tetragonal B2 Ga1 N2 P1 in I-4m2 was studied in r²SCAN, where its formation energy from the elements equals -0.40 eV/atom.
Within GGA-PBE, trigonal C1 N1 Ti1 V1 in P3m1 is found to have a formation energy from the elements of -0.92 eV/atom.
Within GGA-PBEsol, hexagonal Na2LiSb (sodium lithium antimonide) in P63mc is found to have a formation energy from the elements of -0.44 eV/atom.
Measurements on VSi2 (P6422) find a formation enthalpy of -122.2 kJ/mol, or -0.4222 eV/atom (hexagonal, 298 K). Within GGA-PBE, C40 VSi2 is found to have a formation energy from the elements of -0.49 eV/atom.